Calculations on Sr3Ta2O8 (C2/c) with DFT (r2SCAN) yield a lattice thermal conductivity along the a axis at 300 K from the Boltzmann transport equation with r2SCAN of 3.96 W/mK, a κph(300 K) parallel to b from the Peierls–Boltzmann equation at the r²SCAN level of 3.58 W/mK, a lattice thermal conductivity along the c axis at 300 K (BTE, r2SCAN) of 4.45 W/mK, a κ-weighted median phonon MFP (r2SCAN, BTE, 300 K) of 55.4 nm, an average lattice thermal conductivity κL at 300 K without isotope scattering (Boltzmann transport equation, r2SCAN) of 3.99 W/mK and a proportion of heat-carrying phonon scattering due to four-phonon interactions in an r2SCAN BTE calculation at 300 K of 4.2 %.